Q: What does transition-state theory on optB88-vdW//r²SCAN+rVV10 give for the reaction HfCl4 → HfCl3* + Cl* at a full inhibitor layer of (dimethylamino)dimethyl(octyl)silane (bound by SiMe2(nOct)(NMe2) → SiC12H28N* + ½ H2; 1.9 per nm²), less one molecule per cell, on clean Ru(0001) (10 Pa gas pressure, 1.57 nm² cell) (remark: not checked against measurements; from a constrained structure, not a true saddle; the inhibitors move aside, over an unknown barrier; the rate leaves out the wait in a deeper state, so may be far too fast; the reference layer relaxed to a lower form; the top may be a constrained point on the way into the layer; with estimated vibrations)?
A: The log10 of the site-normalized net reaction rate in s⁻¹ at 150 °C, with competing channels neglected is 4.2, the log10 of the site-normalized net reaction rate in s⁻¹ at 250 °C, with competing channels neglected is 4.1 and the log10 of the site-normalized net reaction rate in s⁻¹ at 350 °C, with competing channels neglected is 3.9.

Q: What does transition-state theory on ωB97M-V//r²SCAN+rVV10 give for the reaction F* + Hf(NMe2)4 → NMe2* + HfF(NMe2)3 (Hf(NMe2)4 = tetrakis(dimethylamido)hafnium) on a-HfO2 with 6.7 F/nm² (10 Pa gas pressure, 1.19 nm² cell) (remark: r2SCAN+rVV10 missed its lab check on sticking probabilities; crowded by its periodic images; one patch of a glass that a learned potential made; the product can fall back, so it assumes a further step that takes 1 s; the slab has a lower form)?
A: The log10 of the site-normalized net reaction rate in s⁻¹ at 150 °C, with competing channels neglected is -3.9, the log10 of the site-normalized net reaction rate in s⁻¹ at 250 °C, with competing channels neglected is -2.7, the log10 of the site-normalized net reaction rate in s⁻¹ at 350 °C, with competing channels neglected is 0.9 and the log10 of the site-normalized net reaction rate in s⁻¹ at 450 °C, with competing channels neglected is 3.6.

Task: estimate the transition-state theory on r²SCAN+rVV10 result for the reaction [C4H9S]* + TiI4 → I* + [C4H9S]TiI3 at a full inhibitor layer of butanethiol (bound by BuSH → C4H9S* + ½ H2; 6.1 per nm²) on clean Cu(111) (10 Pa gas pressure, 1.48 nm² cell) (remark: not checked against measurements; a higher saddle may lie on the way; an inhibitor lifts off the surface, over an unknown barrier; from a constrained structure, not a true saddle; includes a rearrangement of the surface; the separated products may be too high; the top may be a constrained point on the way into the layer; with estimated vibrations).
Answer: log10 of the site-normalized net reaction rate in s⁻¹ at 250 °C, with competing channels neglected -21.0, log10 of the site-normalized net reaction rate in s⁻¹ at 400 °C, with competing channels neglected -16.5 and log10 of the site-normalized net reaction rate in s⁻¹ at 550 °C, with competing channels neglected -13.5

Q: What does transition-state theory on rev-vdW-DF2//r²SCAN+rVV10 give for the reaction [C4H9S]* + Ru(EtCp)2 → EtCp* + [C4H9S]Ru(EtCp) (Ru(EtCp)2 = bis(ethylcyclopentadienyl)ruthenium) at a full inhibitor layer of butanethiol (bound by BuSH → C4H9S* + ½ H2; 5.3 per nm²) on 0.50 ML O/W(110) in the (2×1) phase (3-fold hollow sites) (10 Pa gas pressure, 1.70 nm² cell) (remark: not checked against measurements; an inhibitor lifts off the surface, over an unknown barrier; from a constrained structure, not a true saddle; the final products' energy is unknown; with estimated vibrations)?
A: The log10 of the site-normalized net reaction rate in s⁻¹ at 150 °C, with competing channels neglected is -72.7, the log10 of the site-normalized net reaction rate in s⁻¹ at 250 °C, with competing channels neglected is -59.0 and the log10 of the site-normalized net reaction rate in s⁻¹ at 350 °C, with competing channels neglected is -49.6.

Task: estimate the transition-state theory on r²SCAN+rVV10 result for the reaction C7H5O2* → C7H5O* + O* at a full inhibitor layer of benzoic acid (bound by PhCOOH → C7H5O2* + ½ H2; 5.6 per nm²) on clean TiN(100) (slab cell with a surface area of 1.78 nm²) (remark: this method missed its lab check on layers' densities and losses; faster ways of decomposing weren't searched; the product can fall back, so it assumes a further step that takes 1 s; the products may lie far above their lowest places; with estimated vibrations).
Answer: log10 of the site-normalized net reaction rate in s⁻¹ at 150 °C, with competing channels neglected -27.3, log10 of the site-normalized net reaction rate in s⁻¹ at 250 °C, with competing channels neglected -22.1, log10 of the site-normalized net reaction rate in s⁻¹ at 350 °C, with competing channels neglected -18.6 and log10 of the site-normalized net reaction rate in s⁻¹ at 450 °C, with competing channels neglected -16.1

Task: estimate the transition-state theory on optB88-vdW//r²SCAN+rVV10 result for the reaction Ru(PhEt)(Et-chd) → RuC16H22(H)* (in which its Ru-C bond parts, with what it took from the surface in brackets; Ru(PhEt)(Et-chd) = (1-ethyl-1,4-cyclohexadiene)(ethylbenzene)ruthenium) on α-cristobalite SiO2(101) (Si-H coverage 4.9 nm⁻²) (10 Pa gas pressure, 1.63 nm² cell) (remark: r2SCAN+rVV10 missed its lab check on sticking probabilities; a lower path may exist; the product can fall back, so it assumes a further step that takes 1 s; with estimated vibrations).
Answer: log10 of the site-normalized net reaction rate in s⁻¹ at 150 °C, with competing channels neglected -9.1, log10 of the site-normalized net reaction rate in s⁻¹ at 250 °C, with competing channels neglected -7.5, log10 of the site-normalized net reaction rate in s⁻¹ at 350 °C, with competing channels neglected -7.7 and log10 of the site-normalized net reaction rate in s⁻¹ at 450 °C, with competing channels neglected -8.5